Calculated properties

We ran r²SCAN+rVV10 on RbTlGeSeS2 (C2/m) and found that its Bader volume averaged over Rb sites is 28.4 Å^3, its Bader volume averaged over Tl sites is 31.7 Å^3, its Bader volume averaged over Ge sites is 13.7 Å^3, its Bader volume averaged over Se sites is 36.7 Å^3 and its Bader volume averaged over S sites is 32.3 Å^3.
When Sc4AgInGa2 (R-3m) is calculated with DFT-r2SCAN, the mean net atomic charge of Sc from Bader analysis is 1.43 e, the mean net atomic charge of Ag from Bader analysis is -1.43 e, the mean net atomic charge of In from Bader analysis is -1.40 e and the mean net atomic charge of Ga from Bader analysis is -1.44 e.
We ran DFT-r2SCAN on La2Cu3AuGe4 (P-4m2) and found that its wavelength of the reflectance dip is 740 nm and its reflectivity at the dip is 48 %.
We ran DFT-HSE06 on Zr4SnSe8 (R-3m) and found that its bandgap calculated with spin–orbit coupling (SOC) is 0.00 eV.